reactant complex of the gas-phase reaction Ru(C2H5)Cp(CO)2 + C6H5OH → Ru(OC6H5)(C2H5)(CO)2 + CpH, singlet; second reactant: a molecular model of a phenolic hydroxyl; surface modeled: an oxidised carbon mask, or a resist by ωB97X-D3(BJ) => ΔS(298 K, 1 bar) relative to separated reactants -178.3 J/(mol K), net Hirshfeld charge on the first reactant moiety -0.02 e
ligand-exchange intermediate for AlCl3(g) + Al(CH3)3(g) → Al(CH3)Cl2(g) + Al(CH3)2Cl(g), singlet, with both the reactant and the product bonds by ωB97X-D3(BJ) => ΔS(298 K, 1 bar) relative to separated reactants -174.5 J/(mol K), bond length d_Al–Al of the additional intermolecular bond between the reactants 2.77 Å, MBO of the additional inter-reactant Al–Al bond 0.14, net Hirshfeld charge on the first reactant moiety -0.11 e
intermediate of the gas-phase ligand exchange MoCp(CO)2(NO) + AlH3 → MoH(CO)2(NO) + AlH2Cp, singlet, with both the reactant and the product bonds by ωB97X-D3(BJ) => ΔS(298 K, 1 bar) relative to separated reactants -162.9 J/(mol K), additional inter-reactant Mo–Al bond distance 2.62 Å, MBO(Mo–Al) for the additional bond between reactants 1 and 2 0.47, additional inter-reactant Mo–H bond distance 1.94 Å, MBO(Mo–H) for the additional bond between reactants 1 and 2 0.37, net Hirshfeld charge on the first reactant moiety 0.01 e
reactant complex of the gas-phase abstraction Co(tmeda)Cl2 + H → Co(CH3N(CH2)CH2CH2N(CH3)CH3)Cl2 + H2, triplet; tmeda: tetramethylethylenediamine by ωB97X-D3(BJ) => ΔS(298 K, 1 bar) relative to separated reactants -115.2 J/(mol K), additional inter-reactant Co–H bond distance 1.45 Å, MBO(Co–H) for the additional bond between reactants 1 and 2 0.80, net Hirshfeld charge on the first reactant moiety 0.01 e, α minus β electron population on the first reactant's atoms 2.17
the reactant complex of the gas-phase reaction MoO2Br2 + Si(OOH)(OSiH3)3 → MoO2(OOSi(OSiH3)3)Br + HBr, singlet; second reactant: a molecular model of a hydroperoxide; surface modeled: silica by ωB97X-D3(BJ) => ΔS(298 K, 1 bar) relative to separated reactants -201.9 J/(mol K), additional inter-reactant Mo–O bond distance 2.53 Å, MBO(Mo–O) for the additional bond between reactants 1 and 2 0.15, net Hirshfeld charge on the first reactant moiety 0.03 e
the reactant complex of the gas-phase ligand exchange Cu(Me-amd) + Si2H6 → CuH + CH3NC(CH3)N(CH3)SiH2SiH3, singlet; Me-amd: N,N'-dimethylacetamidinate by ωB97X-D3(BJ) => ΔS(298 K, 1 bar) relative to separated reactants -155.9 J/(mol K), Cu···Si separation in the shorter of the additional bonds joining the reactants 2.24 Å, Mayer bond order of the shorter additional Cu-Si bond between the two reactants 0.67, Cu···Si separation in the longer of the additional bonds joining the reactants 2.27 Å, MBO(Cu–Si) for the longer additional inter-reactant bond 0.67, net Hirshfeld charge on the first reactant moiety 0.11 e
reactant complex of the gas-phase reaction RuCp2 + Si(OH)4 → Ru(OSi(OH)3)Cp + CpH, singlet; second reactant: a molecular model of a silanol, in a model with no Si-H; surface modeled: silica by ωB97X-D3(BJ) => ΔS(298 K, 1 bar) relative to separated reactants -145.1 J/(mol K), net Hirshfeld charge on the first reactant moiety 0.04 e
product complex of the gas-phase protolysis RuCp2 + CH3OH → Ru(CH3O)Cp + CpH, spin multiplicity 1 by ωB97X-D3(BJ) => ΔS(298 K, 1 bar) relative to separated reactants -157.1 J/(mol K), net Hirshfeld charge on the first reactant moiety 0.29 e
reactant complex of the gas-phase ligand exchange NiCp2 + AlCl3 → NiCpCl + AlCpCl2, triplet state by ωB97X-D3(BJ) => ΔS(298 K, 1 bar) relative to separated reactants -158.4 J/(mol K), additional inter-reactant H–Al bond distance 2.14 Å, MBO(H–Al) for the additional bond between reactants 1 and 2 0.13, net Hirshfeld charge on the first reactant moiety 0.34 e, α minus β electron population on the first reactant's atoms 1.99
pre-reaction complex for the gas-phase abstraction reaction NiCl2 + CH3 → NiCl + CH3Cl, spin multiplicity 2 by ωB97X-D3(BJ) (remark: spin-contaminated) => ΔS(298 K, 1 bar) relative to separated reactants -127.6 J/(mol K), additional inter-reactant Ni–C bond distance 1.95 Å, MBO(Ni–C) for the additional bond between reactants 1 and 2 0.84, net Hirshfeld charge on the first reactant moiety -0.14 e, α minus β electron population on the first reactant's atoms 1.27
intermediate of the gas-phase ligand exchange Al(CH3CH(CH3)O)(CH3)2 + Zn(C2H5)2 → Al(C2H5)(CH3)2 + Zn(CH3CH(CH3)O)(C2H5), singlet, with both the reactant and the product bonds by ωB97X-D3(BJ) => ΔS(298 K, 1 bar) relative to separated reactants -209.4 J/(mol K), net Hirshfeld charge on the first reactant moiety -0.16 e
an intermediate of the gas-phase ligand exchange Ga(C2H5)3 + Al(CH3)3 → Ga(C2H5)2(CH3) + Al(C2H5)(CH3)2, singlet, with both the old and the new bonds by ωB97X-D3(BJ) => ΔS(298 K, 1 bar) relative to separated reactants -209.4 J/(mol K), additional inter-reactant Ga–Al bond distance 2.56 Å, MBO(Ga–Al) for the additional bond between reactants 1 and 2 0.21, net Hirshfeld charge on the first reactant moiety 0.05 e
pre-reactive complex in the gas-phase reaction of MoOF4 with Si(OSiH3)3 to give MoOF3 and SiF(OSiH3)3, doublet; second reactant: a molecular model of an E′ centre, which is a threefold Si with an unpaired electron; surface modeled: silica by ωB97X-D3(BJ) => ΔS(298 K, 1 bar) relative to separated reactants -188.2 J/(mol K), additional inter-reactant Mo–O bond distance 2.43 Å, MBO(Mo–O) for the additional bond between reactants 1 and 2 0.21, net Hirshfeld charge on the first reactant moiety -0.03 e, α minus β electron population on the first reactant's atoms 0.02
post-reaction complex for the gas-phase ligand metathesis GeCl4 + Al(CH3)3 → GeCl3CH3 + Al(CH3)2Cl, spin multiplicity 1 by ωB97X-D3(BJ) => ΔS(298 K, 1 bar) relative to separated reactants -150.0 J/(mol K), additional inter-reactant Cl–Al bond distance 2.54 Å, MBO(Cl–Al) for the additional bond between reactants 1 and 2 0.34, net Hirshfeld charge on the first reactant moiety -0.06 e
reactant adduct in the vapor-phase ligand-exchange step ScCl3 + Al(CH3)3 → Sc(CH3)Cl2 + Al(CH3)2Cl, spin multiplicity 1 by ωB97X-D3(BJ) => ΔS(298 K, 1 bar) relative to separated reactants -140.9 J/(mol K), net Hirshfeld charge on the first reactant moiety -0.31 e
precomplex for the vapor-phase conversion of HfI4 and Si(OH)(NH2)3 into Hf(OSi(NH2)3)I3 and HI, singlet; second reactant: a molecular model of a silanol on nitride; surface modeled: silicon nitride by ωB97X-D3(BJ) => ΔS(298 K, 1 bar) relative to separated reactants -177.9 J/(mol K), additional inter-reactant Hf–N bond distance 2.36 Å, MBO(Hf–N) for the additional bond between reactants 1 and 2 0.48, net Hirshfeld charge on the first reactant moiety -0.41 e
product complex of the gas-phase ligand exchange Rh(C2H4)2(acac) + AlH3 → RhH(C2H4)2 + AlH2(acac), singlet; acac: acetylacetonate by ωB97X-D3(BJ) => ΔS(298 K, 1 bar) relative to separated reactants -150.5 J/(mol K), additional inter-reactant Rh–Al bond distance 2.45 Å, MBO(Rh–Al) for the additional bond between reactants 1 and 2 0.50, additional inter-reactant Rh–H bond distance 1.73 Å, MBO(Rh–H) for the additional bond between reactants 1 and 2 0.42, additional inter-reactant C–Al bond distance 2.72 Å
reactant complex of the gas-phase ligand exchange WH2Cp2 + Zn(C2H5)2 → WH(C2H5)Cp2 + ZnH(C2H5), spin multiplicity 1 by ωB97X-D3(BJ) => ΔS(298 K, 1 bar) relative to separated reactants -191.7 J/(mol K), additional inter-reactant W–Zn bond distance 2.97 Å, MBO(W–Zn) for the additional bond between reactants 1 and 2 0.23, additional inter-reactant H–Zn bond distance 2.06 Å, MBO(H–Zn) for the additional bond between reactants 1 and 2 0.17, net Hirshfeld charge on the first reactant moiety 0.26 e
encounter complex in the gas-phase protolytic reaction of ZrCl4 with HCOOH yielding Zr(HCOO)Cl3 and HCl, spin multiplicity 1 by ωB97X-D3(BJ) => ΔS(298 K, 1 bar) relative to separated reactants -151.3 J/(mol K), net Hirshfeld charge on the first reactant moiety -0.19 e
encounter complex in the gas-phase protolytic reaction of TiF4 with HCOOH yielding Ti(HCOO)F3 and HF, spin multiplicity 1 by ωB97X-D3(BJ) => ΔS(298 K, 1 bar) relative to separated reactants -150.5 J/(mol K), net Hirshfeld charge on the first reactant moiety -0.17 e
ligand-exchange intermediate for In(CH3)3(g) + BH3(g) → InH(CH3)2(g) + BH2CH3(g), singlet, with both the reactant and the product bonds by ωB97X-D3(BJ) => ΔS(298 K, 1 bar) relative to separated reactants -148.7 J/(mol K), additional inter-reactant In–B bond distance 2.45 Å, MBO(In–B) for the additional bond between reactants 1 and 2 0.25, net Hirshfeld charge on the first reactant moiety 0.31 e
reactant-complex minimum on the gas-phase potential energy surface for the oxidative addition RhCl(CO) + HI → RhHClI(CO), triplet state by ωB97X-D3(BJ) => ΔS(298 K, 1 bar) relative to separated reactants -109.9 J/(mol K), net Hirshfeld charge on the first reactant moiety -0.18 e, α minus β electron population on the first reactant's atoms 1.88
reactant complex of the gas-phase reaction MoH2Cp2 + SiH3OSiOSiH3 → MoH(SiH(OSiH3)2)Cp2, singlet; second reactant: a molecular model of a twofold Si, which is a silylene; surface modeled: silica by ωB97X-D3(BJ) => ΔS(298 K, 1 bar) relative to separated reactants -185.4 J/(mol K), net Hirshfeld charge on the first reactant moiety 0.25 e
ligand-exchange intermediate for NbF5(g) + Al(CH3)2Cl(g) → NbClF4(g) + Al(CH3)2F(g), singlet, with both the reactant and the product bonds by ωB97X-D3(BJ) => ΔS(298 K, 1 bar) relative to separated reactants -176.0 J/(mol K), net Hirshfeld charge on the first reactant moiety -0.02 e